DFT (r2SCAN) gives CdZnGe$_{2}$Sb$_{4}$ [I$\bar{4}$] a modulus of elasticity in shear of 27 GPa and an elastic modulus of 68 GPa.